YPd$_{14}$Sn [P4/mmm, #123] by DFT (r2SCAN) → Fermi-level density of states 0.96 per eV per atom
Sr2Pd3CuAs4 [P-4m2] by DFT (r2SCAN) → Fermi-level density of states 0.37 per eV per atom